Calculated properties

Compound, Space group, Functional, Magnetic moment [μB per atom]
WZrNiN₄, "Cmcm, orthorhombic", DFT-r2SCAN, 0.00